C at the (101̄1)[12̄10] symmetric tilt grain boundary in hcp Ru, interstitial dopant, areal concentration 1.52×10¹⁸ m⁻²; DFT (r2SCAN); closest C-Ru approach: 1.99 Å; q_Bader(C solute): -0.85 e; expansion normal to the boundary relative to the clean boundary: 0.06 Å